amorphous HfO2 surface bearing 6.7 OH groups per nm², reaction SiH3Cl → SiH3* + Cl*, in-plane cell area 1.19 nm²; ωB97M-V//r2SCAN+rVV10 (remark: r2SCAN+rVV10 missed its lab check on barriers; a lower path may exist; an adduct forms first, over the path's highest saddle; one patch of a glass that a learned potential made); activation energy Ea referenced to the adsorbed state: 0.11 eV; transition-state energy (relative to the separated reactants, after an earlier step): -0.51 eV; transition-state energy of an earlier step on adsorption (relative to the separated reactants): -0.37 eV